| formula | case | functional | lowest Wiberg bond order from Sc to the ligand's carboxyl O | highest Wiberg bond order from Sc to the ligand's carboxyl O | Wiberg bond order from Sc to the ligand's alcohol OH | Wiberg bond order from Sc to hydroxide | lowest Wiberg bond order from Sc to water | highest Wiberg bond order from Sc to water |
|---|---|---|---|---|---|---|---|---|
| [Sc(C₆H₅O₇)(OH)(H₂O)₃]- in aqueous media | distorted capped trigonal prismatic, singlet, ligand bound by 1 alcohol OH and 2 carboxyl O, protonated at coordinated alcohol O; ligand, in any protonation state: citrate | ωB97M-V/SMD//B3LYP-D4 with no outer waters | 0.37 | 0.42 | 0.30 | 0.77 | 0.25 | 0.30 |